{"compound": "CrK2Br4", "space_group": "#123", "method": "r2SCAN+rVV10", "conduction-band-edge exchange splitting ΔE_ex [eV]": 0.00}
{"compound": "K2TlScF6", "space_group": "F-43m", "method": "r2SCAN0", "net magnetic moment μ [μB per atom]": 0.00}
{"compound": "Ru2YCaO6", "space_group": "#38", "system": "double counting: following, kelvin: 600", "method": "PBEsol+DMFT at 600 K, paramagnetic", "band gap of the paramagnetic state from DMFT [eV]": 0.0, "DMFT mass enhancement": 2.7, "γ per formula unit (DMFT) [mJ/(mol K²)]": 53.8, "maximum single-axis long-lived local moment of the paramagnetic phase from DMFT [Bohr magnetons]": 1.1, "largest DMFT instantaneous local moment m_inst along the spin quantisation axis [Bohr magnetons]": 1.67}
{"compound": "Al2NiScY", "space_group": "#12", "method": "r2SCAN", "average volume per atom [Å³/atom]": 19.7}
{"compound": "CrY2Rb3O6", "space_group": "#12", "method": "r2SCAN", "crystallographic density D_x [g/cc]": 5.15, "signed distance to the hull of all other phases (positive above) [meV per atom]": 66, "cohesive energy [eV atom⁻¹]": 5.18}
{"compound": "Ni2La5Te2", "space_group": "#63", "method": "PBE", "crystallographic density D_x [g/cc]": 6.84, "signed distance to the hull of all other phases (positive above) [meV per atom]": 47, "cohesive energy [eV atom⁻¹]": 4.76, "total density of states (TDOS) at E_F [per eV per atom]": 1.14}
{"compound": "KZn4Sb3", "space_group": "P4/mmm", "method": "r2SCAN", "compression modulus [GPa]": 29}
{"compound": "ZnTl2F4", "space_group": "#139", "method": "HSE06", "calculated E_g [eV]": 4.91}
{"compound": "LaAl2 (lanthanum dialuminide)", "space_group": "#191", "method": "r2SCAN", "E_f [eV atom⁻¹]": -0.51, "expt.": "LaAl2 (Fd-3m): formation enthalpy = -150.7 kJ/mol, or -0.5206 eV/atom"}
{"compound": "K2WO4 (dipotassium tungstate)", "space_group": "#12", "method": "HSE06", "calculated smallest valence-to-conduction band separation at the same k-point [eV]": 6.39}
{"compound": "UNi2Ge2", "space_group": "I4/mmm", "method": "r2SCAN", "largest atomic magnetic moment [Bohr magnetons]": 2.36, "spontaneous magnetization [T]": 0.00, "absolute DOS spin polarization at E_F [%]": 0.0, "ferromagnetic stabilization energy relative to the lowest competing magnetic order [meV per magnetic atom]": -250}
{"compound": "ReCaF6", "space_group": "#148", "method": "r2SCAN", "largest atomic magnetic moment [Bohr magnetons]": 1.49, "spontaneous magnetization [T]": 0.00, "ferromagnetic stabilization energy relative to the lowest competing magnetic order [meV per magnetic atom]": -1}
{"compound": "orthorhombic copper germanate", "method": "constrained RPA (on PBEsol's bands without spin)", "on-site Coulomb repulsion U in the frontier d bands from constrained RPA [eV]": 3.2, "U/W (cRPA, frontier d bands)": 2.77, "ratio of the intersite electron-transfer energy cost to the hopping-induced orbital broadening": 2.63}
{"compound": "Cs3SbBr6", "space_group": "#148", "method": "HSE06", "calculated E_g [eV]": 3.74}
{"compound": "Bi2SeS2", "space_group": "#62", "method": "r2SCAN+rVV10", "crystallographic density D_x [g/cc]": 7.00, "signed distance to the hull of all other phases (positive above) [meV per atom]": 13, "cohesive energy [eV atom⁻¹]": 3.23}
{"compound": "CuCr2TeSe2Cl", "space_group": "P41", "method": "r2SCAN", "largest atomic magnetic moment [Bohr magnetons]": 3.03, "ferromagnetic stabilization energy relative to the lowest competing magnetic order [meV per magnetic atom]": 12}